Simulation summary

Formula & System & Theory & Remark & E_des of the etch product [eV] \\
\hline
(01-12) GaF₃ at the fivefold site & reaction Ga(NH2)* + 2 F* → Ga vacancy + GaF2(NH2)(g) at a top Ga atom (originally bonded to 5 F), 2.01 nm² cell & rev-vdW-DF2//r2SCAN+rVV10 & not checked against measurements & 4.44 \\
chlorinated monoclinic HfO2(-111), with 9.2 Cl per nm² & reaction Hf(acnac)* + 3 Cl* → Hf vacancy + HfCl3(acnac)(g) (acnac = 4-iminopent-2-en-2-olate) at a top Hf atom (originally bonded to 4 O and 3 Cl), 1.31 nm² cell & rev-vdW-DF2//r2SCAN+rVV10 & not checked against measurements; includes the strain of a crowded layer; may include a rearrangement of the surface & 1.89 \\
β-ZrF4(100) with one added ZrF4 unit & reaction Zr(THF)2* + 4 F* → ZrF4(THF)2(g) at the added Zr atom (originally bonded to 6 F), 1.54 nm² cell & r2SCAN+rVV10 & not checked against measurements; a state may be metastable & 3.10 \\
bare alpha-Al₂O₃(0001) & reaction Al(OCH3)3* + 3 H* (on O) → Al vacancy holding 3 H + Al(OCH3)3(g) at a top Al atom (originally bonded to 3 O), 1.37 nm² cell & r2SCAN+rVV10 & not checked against measurements & 7.26 \\